Computed values

Compound  Space group  Theory  Remark  Energy of mixing from VO2 and NbO2 in the Pnma structure [meV/atom]
Nb3VO8  Pm  DFT-HSE06  doubtful: it includes the strain energy of another functional's geometry  -106.6